1. gas-phase reaction Fe(OAc)2 → Fe(OAc) + OAc: ωB97M-V//PBE0-D3(BJ) (remark: not checked against measurements; the functionals disagree widely; a ground state's spin is unsure) bond dissociation enthalpy (BDE) at 298 K 493.5 kJ mol⁻¹, reaction free energy at 298 K and 1 bar 440 kJ mol⁻¹, reaction free energy at 500 K and 1 bar 402 kJ mol⁻¹, reaction free energy at 700 K and 1 bar 364 kJ mol⁻¹
2. the gas-phase reaction Zn(NMe2)(OH) → Zn(OH) + NMe2: r²SCAN-D4//PBE0-D3(BJ) (remark: not checked against measurements) bond dissociation enthalpy (BDE) at 298 K 259.0 kJ mol⁻¹
3. gas-phase reaction TiBr3 → TiBr2 + Br: CCSD(T)//PBE0-D3(BJ) bond dissociation enthalpy (BDE) at 298 K 370.9 kJ mol⁻¹
4. gas-phase reaction Rh(acac)(chd) → Rh(chd) + acac, acac: acetylacetonato, chd: 1,3-cyclohexadiene: CCSD(T)//PBE0-D3(BJ) (remark: not checked against measurements; a structure keeps a stray imaginary mode) bond dissociation enthalpy (BDE) at 298 K 459.1 kJ mol⁻¹
5. the gas-phase reaction BF3(AsH3) → BF3 + AsH3: r²SCAN-D4//PBE0-D3(BJ) (remark: this method missed its lab check; a ligand is only loosely held) bond dissociation enthalpy (BDE) at 298 K 7.4 kJ mol⁻¹
6. the gas-phase reaction TeH(hmds) → TeH + hmds, hmds: bis(trimethylsilyl)amido: ωB97M-V//PBE0-D3(BJ) (remark: not checked against measurements; spin-orbit coupling is treated only roughly) bond dissociation enthalpy (BDE) at 298 K 224.8 kJ mol⁻¹, reaction free energy at 298 K and 1 bar 173 kJ mol⁻¹, reaction free energy at 500 K and 1 bar 139 kJ mol⁻¹, reaction free energy at 700 K and 1 bar 105 kJ mol⁻¹
7. the gas-phase reaction AuMe3(NMe3) → AuMe3 + NMe3: ωB97M(2)//PBE0-D3(BJ) (remark: this method missed its lab check) bond dissociation enthalpy (BDE) at 298 K 129.1 kJ mol⁻¹
8. gas-phase reaction WF6(PH3) → WF6 + PH3: ωB97M-V//PBE0-D3(BJ) (remark: this method missed its lab check; a ligand is only loosely held) bond dissociation enthalpy (BDE) at 298 K 0.2 kJ mol⁻¹, reaction free energy at 298 K and 1 bar -23 kJ mol⁻¹, reaction free energy at 500 K and 1 bar -44 kJ mol⁻¹, reaction free energy at 700 K and 1 bar -65 kJ mol⁻¹
9. gas-phase reaction Te(NEtMe)2 → Te(NEtMe) + NEtMe: r²SCAN-D4//PBE0-D3(BJ) (remark: not checked against measurements) bond dissociation enthalpy (BDE) at 298 K 145.8 kJ mol⁻¹
10. gas-phase reaction ZrCp2I2 → ZrCp2I + I: r²SCAN-D4//PBE0-D3(BJ) (remark: not checked against measurements) bond dissociation enthalpy (BDE) at 298 K 277.2 kJ mol⁻¹
11. gas-phase reaction Ge(nPr)4 → Ge(nPr)3 + nPr: ωB97M-V//PBE0-D3(BJ) bond dissociation enthalpy (BDE) at 298 K 323.8 kJ mol⁻¹, reaction free energy at 298 K and 1 bar 259 kJ mol⁻¹, reaction free energy at 500 K and 1 bar 212 kJ mol⁻¹, reaction free energy at 700 K and 1 bar 165 kJ mol⁻¹
12. gas-phase reaction AlMe2(NMe2) → AlMe(NMe2) + Me: PBE0-D3(BJ) (remark: not checked against measurements) bond dissociation enthalpy (BDE) at 298 K 335.3 kJ mol⁻¹, entropy of reaction at 298 K and 1 bar 155 J/(mol K)